* WPd12 in No. 204, (001)-oriented surface, 3.7 Å film: r2SCAN meta-GGA mean nearest-neighbor separation 2.570 angstrom, slab thickness between the outermost nuclei 2.680 angstrom, minimum distance between any two atoms 2.550 angstrom
* Ni4CuSn in No. 12, (110)-oriented surface, 13.0 Å film: r2SCAN meta-GGA mean nearest-neighbor separation 2.447 angstrom, slab thickness between the outermost nuclei 11.57 angstrom, minimum distance between any two atoms 2.362 angstrom
* LaAu2 in No. 74, (110)-oriented surface, 9.8 Å film: r2SCAN meta-GGA mean nearest-neighbor separation 2.873 angstrom, slab thickness between the outermost nuclei 9.264 angstrom, minimum distance between any two atoms 2.754 angstrom
* Ca2CdAsBi in Cmc21, (010) surface, 8.1 Å film: HSE06 hybrid DFT mean nearest-neighbor separation 2.813 angstrom, slab thickness between the outermost nuclei 6.351 angstrom, minimum distance between any two atoms 2.633 angstrom
* Ta3Nb4 in No. 139, (110)-oriented surface, 11.6 Å film: r2SCAN meta-GGA mean nearest-neighbor separation 2.787 angstrom, slab thickness between the outermost nuclei 9.210 angstrom, minimum distance between any two atoms 2.743 angstrom
* Co2Ge3O8 in No. 12, (100)-oriented surface, 4.8 Å film: HSE06 hybrid DFT mean nearest-neighbor separation 1.875 angstrom, slab thickness between the outermost nuclei 3.214 angstrom, minimum distance between any two atoms 1.868 angstrom
* IrRhAl4 in No. 12, (010)-oriented surface, 3.6 Å film: r2SCAN meta-GGA mean nearest-neighbor separation 2.500 angstrom, slab thickness between the outermost nuclei 2.238 angstrom, minimum distance between any two atoms 2.492 angstrom
* WMoGe2Si2 in No. 38, (010)-oriented surface, 9.2 Å film: r2SCAN meta-GGA mean nearest-neighbor separation 2.534 angstrom, slab thickness between the outermost nuclei 7.368 angstrom, minimum distance between any two atoms 2.505 angstrom
* Zr2VSe6 in No. 148, free-standing 2D crystal, 2 layers: r2SCAN+D3(BJ) mean nearest-neighbor separation 2.576 angstrom, height difference Δz between the highest and lowest atoms 9.262 angstrom, average interlayer spacing 6.145 angstrom
* Y2SnC in No. 194, (11-20)-oriented surface, 3.6 Å film: r2SCAN meta-GGA mean nearest-neighbor separation 2.487 angstrom, slab thickness between the outermost nuclei 1.803 angstrom, minimum distance between any two atoms 2.263 angstrom
* AgInBi in No. 71, (100)-oriented surface, 4.2 Å film: r2SCAN meta-GGA mean nearest-neighbor separation 2.867 angstrom, slab thickness between the outermost nuclei 4.644 angstrom, minimum distance between any two atoms 2.789 angstrom
* SrMg2PtGe in No. 107, (100)-oriented surface, 4.4 Å film: r2SCAN meta-GGA mean nearest-neighbor separation 2.601 angstrom, slab thickness between the outermost nuclei 3.284 angstrom, minimum distance between any two atoms 2.393 angstrom
* In3Se in No. 166, (11-20)-oriented surface, 9.8 Å film: DFT (PBEsol) mean nearest-neighbor separation 2.874 angstrom, slab thickness between the outermost nuclei 7.920 angstrom, minimum distance between any two atoms 2.765 angstrom
* CrMnRuSb in No. 216, (110)-oriented surface, 6.5 Å film: DFT (PBEsol) mean nearest-neighbor separation 2.563 angstrom, slab thickness between the outermost nuclei 5.010 angstrom, minimum distance between any two atoms 2.459 angstrom
* Pt3SeS5 in Cm, sheet, 1 layer: HSE06+D3 mean nearest-neighbor separation 2.381 angstrom, height difference Δz between the highest and lowest atoms 2.640 angstrom, lattice parameter along the a axis 3.536 angstrom, cell length b 18.38 angstrom
* HfZrNb2Sn2 in No. 107, (100)-oriented surface, 4.0 Å film: r2SCAN meta-GGA mean nearest-neighbor separation 2.828 angstrom, slab thickness between the outermost nuclei 2.891 angstrom, minimum distance between any two atoms 2.708 angstrom
* CaScAu4, thin (110)-oriented layer, about 10 Å thick, with Cu for the outermost Au: DFT (PBEsol) mean nearest-neighbor separation 2.651 angstrom, height difference Δz between the highest and lowest atoms 8.340 angstrom, nearest-neighbor distance between a substituted site and the rest of the film 2.577 angstrom
* La3RhAg2In3 in No. 189, (10-10)-oriented surface, 19.5 Å film: r2SCAN meta-GGA mean nearest-neighbor separation 2.888 angstrom, slab thickness between the outermost nuclei 18.08 angstrom, minimum distance between any two atoms 2.571 angstrom
* MoCu5 in No. 123, (110)-oriented surface, 3.6 Å film: r2SCAN meta-GGA mean nearest-neighbor separation 2.439 angstrom, slab thickness between the outermost nuclei 1.737 angstrom, minimum distance between any two atoms 2.403 angstrom
* TlInF3 in C2/m, (110) surface, 4.2 Å film: r2SCAN meta-GGA mean nearest-neighbor separation 2.157 angstrom, slab thickness between the outermost nuclei 3.739 angstrom, minimum distance between any two atoms 2.031 angstrom
* NiSi2 (nickel disilicide) in No. 225, (311)-oriented surface, 4.9 Å film: r2SCAN meta-GGA mean nearest-neighbor separation 2.284 angstrom, slab thickness between the outermost nuclei 3.836 angstrom, minimum distance between any two atoms 2.252 angstrom
* Ag2BrI in P63mc, sheet, 2 layers: r2SCAN+D3(BJ) mean nearest-neighbor separation 2.774 angstrom, height difference Δz between the highest and lowest atoms 11.16 angstrom, average interlayer spacing 7.101 angstrom
* Hf2ZnC in No. 194, (10-10)-oriented surface, 14.0 Å film: r2SCAN meta-GGA mean nearest-neighbor separation 2.347 angstrom, slab thickness between the outermost nuclei 12.34 angstrom, minimum distance between any two atoms 2.197 angstrom
* Rh2ZnGe in No. 225, (110)-oriented surface, 6.3 Å film: r2SCAN meta-GGA mean nearest-neighbor separation 2.544 angstrom, slab thickness between the outermost nuclei 4.669 angstrom, minimum distance between any two atoms 2.487 angstrom
* VFeGa, thin (110)-oriented layer, about 10 Å thick, with In for the outermost Ga: DFT (PBEsol) mean nearest-neighbor separation 2.356 angstrom, height difference Δz between the highest and lowest atoms 9.334 angstrom, nearest-neighbor distance between a substituted site and the rest of the film 2.686 angstrom
* RbLaSe2 in No. 166, (11-20)-oriented surface, 17.6 Å film: HSE06 hybrid DFT mean nearest-neighbor separation 3.075 angstrom, slab thickness between the outermost nuclei 15.89 angstrom, minimum distance between any two atoms 2.863 angstrom
* CaIrO3-type NaCoF3, (110)-oriented surface, 5.7 Å film: HSE06 hybrid DFT mean nearest-neighbor separation 2.023 angstrom, slab thickness between the outermost nuclei 4.999 angstrom, minimum distance between any two atoms 1.909 angstrom
* AuAg2In in No. 164, (10-10)-oriented surface, 13.1 Å film: r2SCAN meta-GGA mean nearest-neighbor separation 2.850 angstrom, slab thickness between the outermost nuclei 11.51 angstrom, minimum distance between any two atoms 2.823 angstrom
* CaIrO3 (calcium iridate), thin (001)-oriented layer, about 10 Å thick, with Se for the outermost O: DFT (PBEsol) mean nearest-neighbor separation 2.063 angstrom, height difference Δz between the highest and lowest atoms 11.87 angstrom, nearest-neighbor distance between a substituted site and the rest of the film 2.279 angstrom
* TiMo2NbC4 in No. 12, (010)-oriented surface, 4.6 Å film: r2SCAN meta-GGA mean nearest-neighbor separation 2.070 angstrom, slab thickness between the outermost nuclei 3.204 angstrom, minimum distance between any two atoms 2.023 angstrom
* MgPb2SSe2 in Imm2, (010) surface, 8.8 Å film: HSE06 hybrid DFT mean nearest-neighbor separation 2.777 angstrom, slab thickness between the outermost nuclei 6.053 angstrom, minimum distance between any two atoms 2.639 angstrom
* La2YSb2 in No. 127, (101)-oriented surface, 7.7 Å film: DFT (PBEsol) mean nearest-neighbor separation 3.090 angstrom, slab thickness between the outermost nuclei 6.834 angstrom, minimum distance between any two atoms 2.994 angstrom